Computed values

Calculations on LaCu2Si [P63/mmc] with r²SCAN, from the Fermi surface yield a mean plasma frequency of 4.18 eV.